First-principles data

ordered Si0.5Ge0.125Sn0.375 [Pmm2], +0.8% isotropic strain within the (010) plane by vdW-DF3-opt1 => density of electronic states g(E) within roughly 0.2 eV on either side of the Fermi level 0.042 states/eV per atom
Y2ScAg3 [P4/mmm] by WC => density of electronic states g(E) within roughly 0.2 eV on either side of the Fermi level 0.701 states/eV per atom
AlB2-type ScB2 [P6/mmm] by OFR2 => density of electronic states g(E) within roughly 0.2 eV on either side of the Fermi level 0.298 states/eV per atom, average v_F 6.073 10⁵ m/s
Zr2AgZn [Pmm2] by HSE06 hybrid DFT => density of electronic states g(E) within roughly 0.2 eV on either side of the Fermi level 0.645 states/eV per atom, average v_F 4.412 10⁵ m/s
W2N [P6_3/mmc], +0.8% isotropic strain within the (0001) plane by OFR2 => density of electronic states g(E) within roughly 0.2 eV on either side of the Fermi level 0.652 states/eV per atom, E_strain 3.334 meV/atom, ⟨σ_∥⟩ (tension positive) 5.710 GPa
AlYSn2 [I4/mmm] by r2SCAN meta-GGA => density of electronic states g(E) within roughly 0.2 eV on either side of the Fermi level 0.364 states/eV per atom, average v_F 8.361 10⁵ m/s, directionally averaged bare plasma frequency 5.702 eV, Drude ħω_p (ab-plane component) 6.068 eV, intraband plasma frequency ω_p (E ∥ c) 4.889 eV, ρ × λ (directional average) 14.40 10⁻¹⁶ Ω m²
YRh4P3 [P4/mmm], with the lattice vectors of CaRh4P3 by r2SCAN+SOC => density of electronic states g(E) within roughly 0.2 eV on either side of the Fermi level 0.431 states/eV per atom
V6PtCd [Pm-3] by MS-PBEl (remark: doubtful: the average over energy may be far from the value at the Fermi level itself, and can even change the other way) => density of electronic states g(E) within roughly 0.2 eV on either side of the Fermi level 1.242 states/eV per atom
Cu4As [I4/m] by DFT (PBEsol) => density of electronic states g(E) within roughly 0.2 eV on either side of the Fermi level 0.298 states/eV per atom
ZrHfAg [P4/nmm], with the lattice vectors of ZrTaAg by rev-vdW-DF2 => density of electronic states g(E) within roughly 0.2 eV on either side of the Fermi level 1.223 states/eV per atom
MgSc2O [R3m] by DFT (PBEsol) => density of electronic states g(E) within roughly 0.2 eV on either side of the Fermi level 0.726 states/eV per atom, average v_F 2.686 10⁵ m/s, isotropic shear modulus μ (Hill approximation) 22.00 GPa, polycrystalline Young's modulus (Hill) 60.50 GPa, elastic constant C11 151.0 GPa, elastic constant C12 62.22 GPa
TiAgZn2 [Fm-3m], with the lattice vectors of ZrAgZn2 by mBEEF => density of electronic states g(E) within roughly 0.2 eV on either side of the Fermi level 0.648 states/eV per atom, average v_F 3.320 10⁵ m/s